When the (100) surface of CoNiGeSi [P21] (9.2 Å film) is calculated with DFT (r2SCAN), the work function is 4.79 eV. When a (110) slab of GeNiSi [F-43m, #216] (3.9 Å film) is calculated with DFT (LDA), the work function is 4.77 eV. We ran DFT (r2SCAN) on a (100) slab of RhNiAs [P4/nmm, #129] (8.9 Å film) and found that its work function is 4.92 eV. We ran DFT-PBE on a (001) slab of dicopper antimonide [P4/nmm, #129] (18.4 Å film) and found that its work function is 4.40 eV. We ran DFT-PBE on a (001) slab of MnRuP2 [P2_1/m, #11] (12.0 Å film) (remark: doubtful) and found that its work function is 5.14 eV. When a (11-20) slab of WC-type niobium mononitride (4.4 Å film) is calculated with DFT-PBEsol, the work function is 3.88 eV. Experiment gives NbN (phase not stated) a work function of 3.92 eV. We ran DFT-PBE on a (10-10) slab of hcp elemental silver [P6_3/mmc, #194] (4.9 Å film) and found that its work function is 4.31 eV. When Ag (phase not stated) is measured, the work function is 4.26 eV (relatively uncertain, photoemission). When a (0001) slab of Zr3C2 [R-3c, #167] (8.0 Å film) is calculated with DFT (LDA), the work function is 4.57 eV. We ran DFT-PBE on a nanosheet of ReCrO6 and found that its work function is 6.61 eV. When a (110)-cut slab of WGeSi (about 9 Å thick, with C for the outermost Ge) is calculated with DFT-PBE, the work function is 4.35 eV. When a (0001) slab of hcp copper (10.3 Å film) is calculated with DFT-PBEsol, the work function is 4.92 eV. Experimentally, Cu (Fm-3m) has a work function of 4.4 eV (solid, thermionic emission). We ran DFT (LDA) on a sheet of TaIrTe4 [Pmn21] (1 layer) and found that its work function is 4.46 eV. When a (11-20) film of NiAl (about 8 Å thick ({110} on the underlying cubic axes), with Sn for the outermost Al) is calculated with DFT-PBE, the work function is 4.43 eV. We ran DFT (r2SCAN) on a (11-20)-cut slab of YGa2 (about 13 Å thick, with Li for the outermost Ga) and found that its work function is 3.68 eV. We ran revPBE+D3(BJ) on a nanosheet of InSbSe3 [C2/m, #12] (2 layers) and found that its work function is 5.23 eV. When a sheet of CuAl2S4 is calculated with rSCAN (remark: doubtful), the work function is 7.00 eV.